First-principles data

[r²SCAN+U] monoclinic Li₄Fe₃Ti₃Sn₂O₁₆ [Cm]: modulus of rigidity (G) = 70 GPa, modulus of elasticity = 182 GPa
[PBEsol, with HSE06's band energies] tetragonal sodium zinc phosphide NaZnP [P4/nmm]: relative contribution of acoustic phonons to the resistivity for conduction electrons, to the nearest 5 per cent = 10 %, electron transport lifetime τtr = 24 fs, μe (best axis, full e–ph matrix elements) = 210 cm2/V·s, magnitude of the thermoelectric power α for electron doping of 10¹⁸ cm⁻³ within that model = 350 uV/K, conduction-band density-of-states mass from the HSE06 band structure = 0.46 m0, μe ⊥ c (tetragonal, trigonal or hexagonal) = 210 cm2/V·s
[r²SCAN with independent particles and HSE06's gap] monoclinic indium aluminum telluride InAlTe₃ [Cc]: variation of the optical absorption onset with polarisation = 0.28 eV, high-frequency dielectric constant ε∞ in the independent-particle approximation = 7.88, theoretical maximum solar cell efficiency for a film 500 nm thick = 20.3 %, α(589 nm) = 4.63 per μm
[phonons alone in r²SCAN, at 300 K] Ag3ZnIn [P-1]: electron mean free path λ at 300 K (r2SCAN) = 15.6 nm
[r2SCAN] orthorhombic Ti₄ON [Fdd2]: ΔHf = -1.70 eV per atom
[r2SCAN] hexagonal hafnium indium carbide Hf₃InC₂(101̄0) surface [P6₃/mmc]: WF = 3.70 eV
[HSE06] tetragonal magnesium mercury tin phosphide MgHgSn₂P₄ [I4̄], temperature: 300: HSE06 BTE lattice thermal conductivity κL in the best-conducting direction at 300 K = 5.97 W/(m·K), isotropic average of κl at 300 K in the absence of isotopic disorder (HSE06 Boltzmann transport calculation) = 5.87 W/(m·K), fraction of the scattering of heat-carrying phonons arising from four-phonon (4ph) processes in an HSE06 Boltzmann transport calculation at 300 K = 17.3 %, MFP below which phonons contribute 50% of κ_lat at 300 K (HSE06, BTE) = 194.0 nm, phonon thermal conductivity along a at 300 K from the BTE with HSE06 force constants = 5.97 W/(m·K), κL along b at 300 K (BTE, HSE06) = 5.97 W/(m·K)
[Meep, on r²SCAN] hexagonal barium tantalum sulfide BaTaS₃ [P6₃/mmc]: wire-grid polarizer extinction ratio at 365 nm = 13.6 dB, TM transmittance of the wire-grid polarizer at 365 nm = 70 %
[r2SCAN] MnCoSi4 [I4/m]: ΔHf = -0.13 eV per atom
[r²SCAN+rVV10] rhombohedral Te₄O₉(0001) surface [R3̄]: ionisation energy = 6.93 eV
[Boltzmann equation in r²SCAN+rVV10, with S's mass set to 79] tetragonal Mg₄Te₃S [P4̄m2], temperature: 300, mass of: S, mass: 79.0: Tr(κph)/3 at T = 300 K from the phonon Boltzmann equation at the r2SCAN level, with one atomic species assigned a different mass = 8.75 W/(m·K), phonon thermal conductivity κph in the highest-κ direction at 300 K, from the Boltzmann equation with r2SCAN and a modified mass for one element = 9.61 W/(m·K), minimum over directions of the lattice thermal conductivity κl at 300 K from r2SCAN Boltzmann transport with mass substitution on one element = 7.05 W/(m·K), ratio of κph along the most conductive direction to that along the least conductive at 300 K with one element assigned a different mass (Boltzmann transport, r²SCAN meta-GGA) = 1.36, isotopically pure average lattice thermal conductivity at 300 K (r2SCAN, BTE, one element's mass changed) = 9.09 W/(m·K), average phonon linewidth-to-frequency ratio at 300 K from the r2SCAN Boltzmann transport equation with the mass of one element modified = 0.87 %
[r2SCAN] rhombohedral MgAg₃In₃ intermetallic [R3̄], (112̄0)-oriented surface: surface energy = 0.66 J/m²
[r2SCAN] rhombohedral titanium indium nitride Ti₂In₂N(0001) surface [R3̄m]: surface energy = 0.63 J/m²
[HSE06 (with r²SCAN's spin-orbit coupling added)] monoclinic ThTe₂I₂ [C2/m], gap: HSE06, wavelength: 589, thickness: 500: bandgap calculated with spin–orbit coupling (SOC) = 1.15 eV, theoretical band gap indirectness with SOC (E_dir − Eg) = 0.06 eV
[r²SCAN+rVV10] Li2SrBi2 [P4/nmm]: current spin polarization P (majority minus minority) = 0.00 %, rms electron velocity at the Fermi level = 9.68 10⁵ m/s, ħω_p (minimum over directions) = 0.80 eV, resistivity × mean free path (ρλ) = 24.8 10⁻¹⁶ Ω m², ρ0λ along the optimal transport axis = 16.9 10⁻¹⁶ Ω m², resistivity × electron MFP, worst axis = 418.3 10⁻¹⁶ Ω m²
[optB86b-vdW] alpha-lithium boron nitride: volumetric mass density = 1.77 g cm⁻³, energy relative to the most stable decomposition products = -184 meV/atom [measured: Li3BN2 (α, tetragonal, P42212): density = 1.75 g/cm³ (experimental density)]